Calculated properties

Crystal, Symmetry, Theory, Result
monoclinic Na₂AcPuSe₄ (sodium actinium plutonium selenide), P2/m, r²SCAN+rVV10 shifted to the HSE06 gap, "refractive index at 589 nm nearly normal to the bc plane 2.25; n (λ = 589 nm, E at 4° to c) 2.45; nb(589 nm) 2.52"
Zn4(P2S6)3, C2/m, r²SCAN+rVV10 shifted to the HSE06 gap, "n (λ = 589 nm, E at 37° to c) 2.27; real part of the refractive index at 589 nm with the electric field 32° off the a axis 2.42; nb(589 nm) 2.47"
Fe(SeO4)F, P-1, r²SCAN+U shifted to the HSE06 gap, "n (λ = 589 nm, E at 42° to c) 1.82; index of refraction at 589 nm along a principal axis tilted 23° from b 1.87; real part of the refractive index at 589 nm with the electric field 35° off the a axis 1.88"
triclinic C₃₂H₂₆N₂O₁₂, P-1, r²SCAN+rVV10 shifted to the HSE06 gap, "real part of the refractive index at 589 nm with the electric field 39° off the a axis 1.16; real part of the refractive index at 589 nm with the electric field 52° off the a axis 2.02; n (λ = 589 nm, E at 47° to c) 2.17"
BaGa2Po4, I422, r²SCAN+rVV10 shifted to the HSE06 gap, "ordinary refractive index at 589 nm 3.82; n (E ∥ c, λ = 589 nm) 5.00"
monoclinic Na₂NiF₅ (sodium nickel fluoride), C2/c, r²SCAN+U shifted to the HSE06 gap, "n (E ∥ c, λ = 589 nm) 1.44; nb(589 nm) 1.54; n(589 nm) for E ⊥ bc 1.55"
triclinic Ga₃AlO₆ (gallium aluminum oxide), P-1, r²SCAN shifted to the HSE06 gap, "index of refraction at 589 nm along a principal axis tilted 18° from b 1.83; n (λ = 589 nm, E at 15° to c) 1.85; real part of the refractive index at 589 nm with the electric field 42° off the a axis 1.85"
Na2Cu5Si4O14, P-1, r²SCAN shifted to the HSE06 gap, index of refraction at 589 nm along a principal axis tilted 28° from b 1.65; index of refraction at 589 nm along a principal axis tilted 63° from b 1.81; real part of the refractive index at 589 nm with the electric field 40° off the a axis 1.82
triclinic K₆TcF₁₂ (potassium technetium fluoride), P-1, r²SCAN shifted to the HSE06 gap, "index of refraction at 589 nm along a principal axis tilted 28° from b 1.27; n (λ = 589 nm, E at 20° to c) 1.41; real part of the refractive index at 589 nm with the electric field 22° off the a axis 1.48"
trigonal TlGa₂F₉ (thallium gallium fluoride), P321, r²SCAN shifted to the HSE06 gap, "ordinary refractive index at 589 nm 1.54; n (E ∥ c, λ = 589 nm) 1.57"
triclinic MnVP₂O₁₀H₂, P-1, r²SCAN+U shifted to the HSE06 gap, index of refraction at 589 nm along a principal axis tilted 40° from b 2.03; real part of the refractive index at 589 nm with the electric field 26° off the a axis 2.11; index of refraction at 589 nm along a principal axis tilted 53° from b 2.19
SrInF5, C2/c, r²SCAN shifted to the HSE06 gap, "n (λ = 589 nm, E at 42° to c) 1.54; real part of the refractive index at 589 nm with the electric field 45° off the a axis 1.56; nb(589 nm) 1.56"